Computed values

[DFT-r2SCAN] B12H12Np (space group P1, no. 1): minimum B–H interatomic distance = 1.18 Å, minimum Np–H interatomic distance = 2.40 Å
[DFT-r2SCAN] Ag3Cl8CuNa3 (space group C2/m, no. 12): minimum Cu–Cl interatomic distance = 2.33 Å, minimum Ag–Cl interatomic distance = 2.70 Å, minimum Na–Cl interatomic distance = 2.74 Å
[DFT-r2SCAN] Mg2RuZn3 (space group R-3m, no. 166): NN Zn–Zn separation = 2.53 Å, minimum Ru–Zn interatomic distance = 2.58 Å, minimum Mg–Zn interatomic distance = 2.93 Å
[DFT-r2SCAN] As2CoY (space group P4/nmm, no. 129): minimum Co–As interatomic distance = 2.33 Å, NN As–As separation = 2.78 Å, minimum Y–As interatomic distance = 2.99 Å
[r²SCAN+rVV10] ordered YTe0.75S0.25 (space group Cmmm, no. 65): minimum Y–S interatomic distance = 2.70 Å, minimum Y–Te interatomic distance = 3.01 Å
[DFT-r2SCAN] C2TaY (space group R-3m, no. 166): minimum Ta–C interatomic distance = 2.26 Å, minimum Y–C interatomic distance = 2.48 Å
[DFT-r2SCAN] Ag2CuGeS4 (space group I-4, no. 82): minimum Ge–S interatomic distance = 2.24 Å, minimum Cu–S interatomic distance = 2.27 Å, minimum Ag–S interatomic distance = 2.51 Å
[r²SCAN+U] Tl2Co(SO4)2·6H2O (space group P21/c): minimum H–O interatomic distance = 0.98 Å, minimum S–O interatomic distance = 1.48 Å, minimum Co–O interatomic distance = 2.05 Å, minimum Tl–O interatomic distance = 2.78 Å
[DFT-r2SCAN] Rb2ReO2F4 (space group Cmc21): minimum Re–O interatomic distance = 1.73 Å, minimum Re–F interatomic distance = 1.92 Å, minimum Rb–F interatomic distance = 2.82 Å
[r²SCAN+rVV10] Ba6Bi2AsS (space group P21/c): minimum Ba–S interatomic distance = 3.12 Å, minimum Ba–As interatomic distance = 3.16 Å, minimum Ba–Bi interatomic distance = 3.55 Å
[DFT-r2SCAN] MnSe8Ti4 (space group F-43m, no. 216): minimum Mn–Se interatomic distance = 2.47 Å, minimum Ti–Se interatomic distance = 2.53 Å
[DFT-r2SCAN] Ge2RhRuSr2 (space group P-4m2, no. 115): minimum Rh–Ge interatomic distance = 2.49 Å, minimum Ru–Ge interatomic distance = 2.49 Å, minimum Sr–Ru interatomic distance = 3.19 Å
[r²SCAN+rVV10] Rb3La3USe8 (space group R-3m): minimum U–Se interatomic distance = 2.87 Å, minimum La–Se interatomic distance = 3.01 Å, minimum Rb–Se interatomic distance = 3.45 Å
[DFT-r2SCAN] CrGa3Ru4 (space group I4/mmm, no. 139): minimum Ru–Ga interatomic distance = 2.58 Å, minimum Cr–Ru interatomic distance = 2.61 Å
[DFT-r2SCAN] MnFeP2 (space group Pmn21): minimum Mn–P interatomic distance = 2.27 Å, minimum Fe–P interatomic distance = 2.28 Å
[r²SCAN+rVV10] CeBr3Cl (space group C2/m): minimum Ce–Br interatomic distance = 2.66 Å, minimum Ce–Cl interatomic distance = 2.70 Å